LDA on r2SCAN+rVV10 geometries run on nonpolar o-phase (Pbcn) Hf0.5Zr0.5O2 (111) film with 5 layers of metal ions and vacuum on both sides, indexing cell: 4.9 × 5.7 × 5.2 Å, cation order: alternating Hf/Zr planes, H2O coverage: 2 per 48 Å² cell on each face (remark: not checked against measurements; it may have no barrier to the lower form; only metastable) finished: formation energy relative to monoclinic P21/c bulk and gas-phase H2O at 0 K = 219.5 meV per cation
PBEsol on r2SCAN+rVV10 geometries run on free-standing (101) slab of polar orthorhombic (Pca21) ZrO2 with 6 cation layers, 3 adsorbed H2O per face in a 37 Å² cell, negative face given 1 H⁺ taken from the positive face, polar direction c (remark: not checked against measurements) finished: formation energy relative to monoclinic P21/c bulk and gas-phase H2O at 0 K = -20.4 meV per cation